Calculated properties

At the LAK on r2SCAN geometries level, an In atom (neighbours O at 2.09, 2.12, 2.12, 2.21 and 2.51 Å; nearest metal Ga at 3.13 Å; 2.74 Å from the defect) at interstitial H (charge +1; as a hydroxyl; nearest metals Zn at 2.5 Å, In at 2.6 Å, In at 2.6 Å, In at 2.7 Å and Ga at 2.9 Å) in amorphous InGaZnO4 of low density (5.53 g/cm³) (remark: such values missed their lab check, which had only other elements; a learned potential made the glass; the sign means little, as η is near 1) shows a ¹¹⁵In C_Q of -241 MHz and a ηQ of 0.92.